{"compound": "H interstitial at the (101) twin boundary of MnP-type NiSi", "system": "solute coverage of 0.99 nm⁻²", "method": "DFT-PBEsol", "remark": "not checked against measurements; a lower structure may exist", "segregation energy from the same sort of site in bulk NiSi (negative if bound) (most stable site) [eV]": -0.76}